r2SCAN ΔSCF on r2SCAN+rVV10 geometries predicts that a surface Zn atom (bonded to 3 O, and to O of the adsorbate; 1.3 Å below the adsorbate-free surface's top heavy atom; one of 2 alike) beside the adsorbed product of the step OH* + tBuOH → OtBu* + H2O on hydroxylated wurtzite ZnO(0001), with 5.6 bridging OH per nm² (coverage 0.92 per nm²) (remark: the slab has an unscreened polarization field; the product may have lower forms) has a Zn 2p3/2 final-state shift vs. the substrate line of 0.07 eV.